SnGe$_{3}$S$_{4}$ [Pm] by rev-vdW-DF2 (remark: doubtful) → electron band mass 0.25 m_0